{"formula": "tetragonal Ba2YWO6", "sg": "P42/m, No. 84", "xc": "r2SCAN+U shifted to the HSE06 gap", "refractive index at 589 nm (across c)": 2.02, "refractive index at 589 nm (along c)": 1.78}